MEAM (force field) gives Pd3Co7 (space group P3m1) (-0.5% uniaxial strain parallel to [1-100]) a strain energy E_s of 0.218 meV/atom and a tension-positive uniaxial stress of -1.130 GPa.
TPSS predicts that Bi2Mg2Sr (space group P-3m1) (in the unit cell of CaMg2Bi2) has a calculated minimum direct energy gap of 0.744 eV.
PBE0 gives TiHfPb3O7 (space group I4mm) a calculated minimum direct energy gap of 3.715 eV.
MACE-MPA-0 (machine-learned potential) predicts that Re2MoO9 (space group Cmmm) (remark: without LO-TO splitting) has a maximum zone-center phonon frequency (no LO-TO splitting) of 770 1/cm.